Computed values

1. CuAlO(AsO4) [P21/c]: DFT-r2SCAN highest phonon frequency ω$_{max}$ 1010 cm-1, highest LO phonon frequency at Γ 1006 cm-1, average phonon frequency 432 cm-1, Debye temperature θ$_{D}$ from the average phonon frequency 829 K, widest phononic band gap 51 cm-1, ZPVE 80.3 meV per atom